monoclinic LiBC₂O₄F₂·2H₂O (P2₁/c) | r2SCAN+rVV10 | E(VB) − E(VB−1): 0.00 eV